(010)-oriented TiSiO4 surface in Cmmm, t_film = 9.4 Å by DFT-PBEsol => theoretical direct gap Eg,dir 0.553 eV